Simulation summary

When ordered Hf0.5Ti0.5N (P-6m2, #187) is calculated with GGA-PBEsol, the V/N is 10 A^3/atom.
When LaScCr2O6 (R3, #146) (pressurized to 5 GPa) is calculated with SevenNet-l3i5+D3(BJ) (machine-learned potential), the V/N is 11 A^3/atom.